DFT results

| formula | space group | case | method | remark | result |
|---|---|---|---|---|---|
| TaN(001)/a-HfO$_2$/TaN(001) stack with 4.8 extra O atoms per nm² | - | Hf atom (bonded to 6 O at 2.06 to 2.36 Å and 1 N at 2.51 Å; 2.6 Å from the defect's centre; 2.9 Å into the amorphous HfO2 from the electrode's outer plane) at H on O's site (1.9 Å into the amorphous HfO2 from the electrode's outer plane) in a stack | PBEsol ΔSCF on r2SCAN geometries | atoms' shifts narrowly missed their lab check; one small model of the interface; the stack has a lower, rebuilt form; includes a wider rearrangement of the stack; atoms move off their sites; the oxide's binding energies are probably too high | Hf 4f chemical shift with respect to HfF$_4$ vapour (solid's binding energy from the Fermi level, vapour's from the vacuum level) -8.17 eV |
| gas-phase ligand-exchange TS for SiF$_2$(CH$_3$)$_2$ + Al(CH$_3$)$_3$ → SiF(CH$_3$)$_3$ + Al(CH$_3$)$_2$F | - | singlet path | ωB97X-D3(BJ) | - | magnitude of the imaginary wavenumber 227 cm^-1; total Hirshfeld charge of the reactant 1 fragment 0.05 e |
| Ni$_2$Si | Pnma | free-standing (010) slab, 0.92 nm thick,, 5 atomic layers, 300 K, current along [100] | PBEsol on rescaled r2SCAN geometries | not checked against measurements | width-normalized ballistic conductance at ΔE$_F$ = -0.2 eV 5.02 G₀/nm; width-normalized ballistic conductance at ΔE$_F$ = -0.1 eV 5.06 G₀/nm; width-normalized ballistic conductance at ΔE$_F$ = +0.1 eV 9.71 G₀/nm; width-normalized ballistic conductance at ΔE$_F$ = +0.2 eV 9.37 G₀/nm |
| monoclinic Ga$_2$O$_3$ | - | Fe incorporated on the Ga sublattice adjacent to In incorporated on the Ga sublattice, charge +1, spin 2, on the Ga site with 6 O at a mean 2.00 Å and the Ga site with 6 O at a mean 2.00 Å, about C1 symmetry, nucleus: Ga with 4 O at 1.82 to 1.89 Å, 3.39 Å from the atom with the most spin | DD-PBE0 on HSE06 geometries | the ground state is unsure; the isotropic part lacks core polarization | ⁶⁹Ga isotropic hyperfine coupling 8.49 MHz; Ga-69 dipolar hyperfine constant A$_{dip}$ (A∥ = A$_{iso}$ + 2A_dip) 0.87 MHz |
| monoclinic ZrO2 | P21/c | Tc on Zr's site, charge +1, spin 1, about C1 symmetry, nucleus: Tc with 7 O at 1.92 to 2.17 Å, part of the defect and with the most spin | PBEsol on HSE06 geometries | - | N↑ − N↓ in the atom's Voronoi cell 1.446 electrons |
| InP | F-43m | interstitial Li at the In core of the 30° Shockley partial, Burgers vector 1/6⟨112⟩, line along ⟨110⟩, glide plane (111), core structure: glide set, with its core atoms paired along the line, one defect per 16.7 Å of line | dielectric-dependent r2SCAN hybrid on r2SCAN geometries | the same calculation in r2SCAN missed its lab check in Si; includes the potential of a charged line, which depends on the cell | segregation energy to the dislocation for charge state +1, sign chosen so that positive means attraction 0.35 eV |
| Ti$_2$N | P4$_2$/mnm | Ar interstitial migration, at the highest saddle for diffusion along [001], Ar next to 8 Ti and 4 N | r2SCAN | - | Bader charge on Ar -0.39 e; Ar Bader volume 14.3 Å³ |
| monoclinic (P21/c) ZrO2 with Ti on 12.5% of the cation sites | - | clamped to the polar phase's (111) plane at +2% biaxial strain, in its own lowest orientation, one quasi-random Zr28Ti4O64 cell | r2SCAN | not checked against measurements; the polar phase is strongly distorted | relative energy (polar Pca2_1 film = 0) -8.2 meV per formula unit |
| amorphous 1:1:2 indium-gallium-zinc oxide | - | O atom (bonded to 2 Ga and 1 Zn; 2.51 Å from the defect) at interstitial H (charge -1; as H on metal; nearest metals Zn at 1.7 Å, Ga at 1.7 Å, Zn at 2.6 Å, Ga at 3.2 Å and In at 3.3 Å) | r2SCAN | not checked against measurements; a learned potential made the glass; usually not the lowest form at this charge; includes a lasting rearrangement of the glass; without the cell's charged background, about 0.2 eV higher per unit of positive charge; with the core hole its sign may differ | initial-state chemical shift of the O 1s binding energy from its mean in the defect-free film -0.53 eV; change in the atom's initial-state O 1s binding energy on introducing the defect -0.36 eV |
| hydrogen interstitial defect in amorphous In-Sn-Zn oxide of metal composition In:Sn:Zn = 3:1:2 | - | mean over samples | HSE06 (relaxed in HSE06) | a learned potential made the glass; not checked against measurements; the RPA puts such levels lower in energy | thermodynamic transition level (+1/-1) below E$_C$ (most favorable site per charge state, only hydride configurations at q = -1) -1.18 eV |
| the reaction Ni(tmeda)Cl2* → NiCl2* + tmeda* on Al/Ni-terminated NiAl(110) precovered with 5.5 C2H5 per nm² | - | 1.64 nm² cell, tmeda: tetramethylethylenediamine | optB88-vdW//rev-vdW-DF2 | the same calculation in rev-vdW-DF2 missed its lab check on clean surfaces' barriers; the layer has a lower arrangement that the search missed; the search may have missed a lower arrangement of the layer; the clean surface's value is doubtful; DFT didn't follow the whole path; it binds differently on the clean surface | transition-state energy relative to that on the clean surface, both referenced to the gas phase 0.79 eV |
| amorphous Al$_2$O$_3$ bearing 7.2 OH groups per square nanometer | - | surface O atom (bonded to 2 Al, and to In of the adsorbate; 2.2 Å below the adsorbate-free surface's top heavy atom) beside the adsorbed product of the step O-H* + InMe3 → O-InMe2* + CH4, coverage 0.90 per nm² | r2SCAN on r2SCAN+rVV10 geometries | one small patch, and a learned potential made the glass; the surface is metastable, as it has a lower form; the product may have lower forms | initial-state Bader charge of O (no core hole) -1.58 e; Bader charge on O in the core-hole state, including the charge of the hole -0.92 e |
| antipolar Pbca HfO$_2$ co-doped with 12.5% La and 6.25% Si on the cation sublattice and charge-compensated by 3.12% vacancies on the O sublattice | - | stress-free, one quasi-random Hf26La4Si2O62 cell | r2SCAN+rVV10 | not checked against measurements | total energy difference with respect to the polar Pca2_1 polymorph -5.7 meV per formula unit |
| a free-standing (111) film of 6 cation layers cut from polar orthorhombic (Pca21) HfO2 | - | polar axis c, 1×2 cell, with 2 × (OH⁻ added on the positive face and H⁺ added on the negative face), doped with 2 La for Hf and 1 O vacancy per 90 Å² cell, dopants in the outermost cation layer at the polarization's negative face | r2SCAN+rVV10 | not checked against measurements; includes a lasting rearrangement of the host | ΔE$_{sol}$(La) (hex. La$_2$O$_3$ in, monoclinic HfO$_2$ out) -1.065 eV per La |
| 2-atom Mo cluster on H-covered Si(100)-(2×1), each dimer atom bearing one H | - | lowest form found, including any reaction with the surface | HSE06+D3(BJ)//r2SCAN+rVV10 | the same calculation in r2SCAN+rVV10 missed its lab check; an atom lies within the surface; the lowest form lies wholly beneath the top layer; it reacts with the surface, and a lower structure may well be missing | per-atom dissociation energy of the supported cluster into isolated adatoms 0.01 eV; cohesive energy per atom of the adsorbed cluster, including its bonding to the surface, vs. free atoms (positive = bound) 3.47 eV |
| HNMe2 adsorbed on graphite(0001) | - | coverage 0.77 per nm², intact | r2SCAN+rVV10 | - | surface deformation energy 0.00 eV; deformation energy of the adsorbate 0.00 eV; interaction energy of the deformed adsorbate and surface -0.35 eV; E$_c$^nl contribution to E$_{ads}$ -0.24 eV |
| ferroelectric NbLiO$_3$ | R3c | Sn incorporated on the Nb sublattice | HSE06 | the carriers may be the host's own; a charge may not be stable; a further charge may be stable; not checked against measurements | maximum stable charge state 3 e |
| 4H-SiC | - | B incorporated on the C sublattice adjacent to an interstitial F atom, 4H polytype, charge +2, Cs symmetry, atom: the defect's B, with 1 F and 2 Si as neighbours | r2SCAN | - | on-site force constant along the stiffest axis (all other atoms fixed) 34.0 eV/Å²; self-force constant along the middle principal axis with the rest of the lattice frozen 32.1 eV/Å²; minimum principal value of the onsite force-constant tensor Φ$_{ii}$ (all other atoms clamped) 6.22 eV/Å² |
| wurtzite Al0.75Sc0.25N with Ca on 4.17% of the cation sites and Hf on 4.17% of the cation sites | - | stress-free, one quasi-random Al32Sc12Hf2Ca2N48 cell, lowest unconstrained path found for polarization reversal in 48 formula units | r2SCAN+rVV10 | - | transition-state cell volume normalized per cation site 23.45 Å³; axial ratio c/a at the transition state 1.503; calculated band gap E$_g$ (at the transition state) 3.0 eV |
| HfZrO4 | Pc | F on O's site next to F on O's site, polar orthorhombic phase, Hf and Zr in alternate (001) planes, charge -1, spin 1/2, on the O site with 1 Hf and 2 Zr at a mean 2.11 Å and the O site with 1 Hf and 2 Zr at a mean 2.11 Å, about C1 symmetry, nucleus: O with 2 Hf at 2.12 to 2.23 Å and 2 Zr at 2.12 to 2.26 Å, 3.85 Å from the atom with the most spin | PBEsol on HSE06 geometries | this charge is never the stable one | isotropic part of the ¹⁷O hyperfine tensor -7.24 MHz; A$_{dip}$(¹⁷O) (A∥ = A$_{iso}$ + 2A_dip) -3.95 MHz; ¹⁷O quadrupole coupling constant -1.48 MHz; N↑ − N↓ in the atom's Voronoi cell 0.060 electrons |
| amorphous In-Ga oxide (In:Ga = 1:5) | - | 13 O atoms (those within 4 Å of the defect) at an O vacancy (charge +2; the missing O was bonded to 3 Ga; nearest metals Ga at 1.7 Å, Ga at 2.1 Å, Ga at 2.2 Å, Ga at 2.5 Å and Ga at 3.3 Å) | r2SCAN | not checked against measurements; a learned potential made the glass; without the cell's charged background, about 0.2 eV higher per unit of positive charge | average defect-induced change in the initial-state O 1s binding energy of the same atoms 0.08 eV |
| N atom with a dangling bond and two back bonds to Si near the boundary between nitridated SiO$_2$ and the (110) Si substrate | - | 0.3 Å into the amorphous SiO2 from interface 2, total charge 0, reaction: N-H + H′2 → N-H′ + HH′ | r2SCAN | one path at one site in one model; only H's modes are counted; the same calculation in HSE06 missed its lab check | zero-point energy correction to the forward activation energy, with hydrogen -0.072 eV; ΔE$_{ZPE}$‡ (forward, D) -0.051 eV; change in reverse barrier height due to zero-point energy, H case -0.071 eV; zero-point contribution to the barrier of the back reaction with deuterium -0.050 eV; zero-point energy correction to the reaction energy, with hydrogen -0.001 eV; difference in zero-point energy between products and reactants, with deuterium 0.000 eV |
| zinc-blende ZnS(110), with one H2S for each top Zn, a third of them split into SH and H | - | band of the symmetric Si-C stretch of CH3 bonded to Si (one mode per cell) at the reacting site after the step S-H* + SiMe3(NMe2) → S-SiMe3* + HNMe2, 1.2 nm² cell | r2SCAN+rVV10 | the product may have lower forms | vibrational frequency in the harmonic approximation 628 cm^-1; harmonic frequency with H replaced by D 558 cm^-1 |
| bare monoclinic HfO2(-111) | - | N atom (bonded to H and 2 C, and to Hf of the surface) of intact adsorbed HNMe2, coverage 0.76 per nm² | r2SCAN ΔSCF on r2SCAN+rVV10 geometries | not checked against measurements | core-level N 1s binding-energy shift relative to N bonded to H and 2 C in gaseous HNMe2 0.40 eV; initial-state part of the N 1s shift (relative to N bonded to H and 2 C in gaseous HNMe2) 2.05 eV; final-state (screening) part of the N 1s shift (relative to N bonded to H and 2 C in gaseous HNMe2) -1.65 eV |